First-principles data

[r2SCAN] MgRu2Ir3 (space group #99): phonon-limited resistivity at room temperature along the most conductive direction (r2SCAN) = 12.19 μΩ·cm, resistivity anisotropy ρ_max/ρ_min (r2SCAN) = 3.20, phonon-limited resistivity at 77 K from the Ziman formula (r2SCAN) = 2.33 μΩ·cm, phonon-limited (1/ρ)(dρ/dT) at room temperature from r2SCAN = 0.363 % per K, Drude relaxation time at room temperature (r2SCAN) = 7.6 fs, unscreened plasma frequency ωp from the r²SCAN functional = 6.39 eV
[r2SCAN] Dy2NiCu3Si4 (space group #115): phonon-limited resistivity at room temperature along the most conductive direction (r2SCAN) = 9.63 μΩ·cm, resistivity anisotropy ρ_max/ρ_min (r2SCAN) = 1.29, phonon-limited resistivity at 77 K from the Ziman formula (r2SCAN) = 1.53 μΩ·cm, phonon-limited (1/ρ)(dρ/dT) at room temperature from r2SCAN = 0.383 % per K, Drude relaxation time at room temperature (r2SCAN) = 17.4 fs, unscreened plasma frequency ωp from the r²SCAN functional = 4.99 eV
[r2SCAN] La2IrSi3 (space group #191): phonon-limited resistivity at room temperature along the most conductive direction (r2SCAN) = 39.79 μΩ·cm, resistivity anisotropy ρ_max/ρ_min (r2SCAN) = 1.05, phonon-limited resistivity at 77 K from the Ziman formula (r2SCAN) = 6.15 μΩ·cm, phonon-limited TCR at room temperature = 0.372 % per K, Drude relaxation time at room temperature (r2SCAN) = 16.4 fs, unscreened plasma frequency ωp from the r²SCAN functional = 2.72 eV
[r2SCAN] HoNiP (space group #194): phonon-limited resistivity at room temperature along the most conductive direction (r2SCAN) = 25.71 μΩ·cm
[r2SCAN] Ti7NbN8 (space group #225): phonon-limited resistivity at room temperature along the most conductive direction (r2SCAN) = 27.23 μΩ·cm, resistivity anisotropy ρ_max/ρ_min (r2SCAN) = 1.00, phonon-limited resistivity at 77 K from the Ziman formula (r2SCAN) = 2.79 μΩ·cm, phonon-limited (1/ρ)(dρ/dT) at room temperature from r2SCAN = 0.409 % per K, Drude relaxation time at room temperature (r2SCAN) = 3.7 fs, unscreened plasma frequency ωp from the r²SCAN functional = 6.99 eV
[r2SCAN] TiNbB4 (space group #191): phonon-limited resistivity at room temperature along the most conductive direction (r2SCAN) = 5.77 μΩ·cm, resistivity anisotropy ρ_max/ρ_min (r2SCAN) = 1.06, phonon-limited resistivity at 77 K from the Ziman formula (r2SCAN) = 0.27 μΩ·cm, phonon-limited (1/ρ)(dρ/dT) at room temperature from r2SCAN = 0.504 % per K, Drude relaxation time at room temperature (r2SCAN) = 18.0 fs, unscreened plasma frequency ωp from the r²SCAN functional = 6.79 eV
[r2SCAN] Ti2Zn2N (space group P-3m1): phonon-limited resistivity at room temperature along the most conductive direction (r2SCAN) = 21.41 μΩ·cm, resistivity anisotropy ρ_max/ρ_min (r2SCAN) = 1.83, phonon contribution to the electrical resistivity at 77 K (Ziman formula) = 3.72 μΩ·cm, phonon-limited (1/ρ)(dρ/dT) at room temperature from r2SCAN = 0.388 % per K, Drude relaxation time at room temperature (r2SCAN) = 11.1 fs, unscreened plasma frequency ωp from the r²SCAN functional = 4.18 eV
[r2SCAN] B2 PdIn: phonon-limited resistivity at room temperature along the most conductive direction (r2SCAN) = 10.34 μΩ·cm, resistivity anisotropy ρ_max/ρ_min (r2SCAN) = 1.00, phonon-limited resistivity at 77 K from the Ziman formula (r2SCAN) = 2.30 μΩ·cm, phonon-limited (1/ρ)(dρ/dT) at room temperature from r2SCAN = 0.341 % per K, Drude relaxation time at room temperature (r2SCAN) = 7.4 fs, unscreened plasma frequency ωp from the r²SCAN functional = 8.01 eV
[r2SCAN] LiC6 (space group P63/mmc): phonon-limited resistivity at room temperature along the most conductive direction (r2SCAN) = 2.76 μΩ·cm
[r2SCAN] LiSn2As2 (space group R-3m): phonon-limited resistivity at room temperature along the most conductive direction (r2SCAN) = 78.51 μΩ·cm, resistivity anisotropy ρ_max/ρ_min (r2SCAN) = 1.20, phonon-limited resistivity at 77 K from the Ziman formula (r2SCAN) = 18.10 μΩ·cm, phonon-limited (1/ρ)(dρ/dT) at room temperature from r2SCAN = 0.343 % per K, Drude relaxation time at room temperature (r2SCAN) = 5.3 fs, unscreened plasma frequency ωp from the r²SCAN functional = 3.32 eV
[r2SCAN] FeSi-type PdGa: phonon-limited resistivity at room temperature along the most conductive direction (r2SCAN) = 14.49 μΩ·cm, resistivity anisotropy ρ_max/ρ_min (r2SCAN) = 1.00, phonon-limited resistivity at 77 K from the Ziman formula (r2SCAN) = 2.57 μΩ·cm, phonon-limited (1/ρ)(dρ/dT) at room temperature from r2SCAN = 0.354 % per K, Drude relaxation time at room temperature (r2SCAN) = 15.4 fs, unscreened plasma frequency ωp from the r²SCAN functional = 4.69 eV
[r2SCAN] ZrBeB (space group #194): phonon-limited resistivity at room temperature along the most conductive direction (r2SCAN) = 13.72 μΩ·cm, resistivity anisotropy ρ_max/ρ_min (r2SCAN) = 1.10, phonon-limited resistivity at 77 K from the Ziman formula (r2SCAN) = 1.01 μΩ·cm, phonon-limited TCR at room temperature = 0.464 % per K, Drude relaxation time at room temperature (r2SCAN) = 11.0 fs, unscreened plasma frequency ωp from the r²SCAN functional = 5.60 eV
[r2SCAN] NdB2C (space group #55): phonon-limited resistivity at room temperature along the most conductive direction (r2SCAN) = 26.82 μΩ·cm, resistivity anisotropy ρ_max/ρ_min (r2SCAN) = 1.89, phonon-limited resistivity at 77 K from the Ziman formula (r2SCAN) = 3.47 μΩ·cm, phonon-limited TCR at room temperature = 0.469 % per K, Drude relaxation time at room temperature (r2SCAN) = 11.4 fs, unscreened plasma frequency ωp from the r²SCAN functional = 3.40 eV
[r2SCAN] LiPtAl2 (space group #225): phonon-limited resistivity at room temperature along the most conductive direction (r2SCAN) = 6.30 μΩ·cm, resistivity anisotropy ρ_max/ρ_min (r2SCAN) = 1.00, phonon-limited resistivity at 77 K from the Ziman formula (r2SCAN) = 0.78 μΩ·cm, phonon-limited TCR at room temperature = 0.398 % per K, Drude relaxation time at room temperature (r2SCAN) = 15.2 fs, unscreened plasma frequency ωp from the r²SCAN functional = 7.15 eV
[r2SCAN] Cu6Zn6Al (space group #139): phonon-limited resistivity at room temperature along the most conductive direction (r2SCAN) = 5.15 μΩ·cm, resistivity anisotropy ρ_max/ρ_min (r2SCAN) = 1.10, phonon-limited resistivity at 77 K from the Ziman formula (r2SCAN) = 1.00 μΩ·cm, phonon-limited (1/ρ)(dρ/dT) at room temperature from r2SCAN = 0.353 % per K, Drude relaxation time at room temperature (r2SCAN) = 12.7 fs, unscreened plasma frequency ωp from the r²SCAN functional = 8.51 eV
[r2SCAN] PtBe4Al (space group #187): phonon-limited resistivity at room temperature along the most conductive direction (r2SCAN) = 63.76 μΩ·cm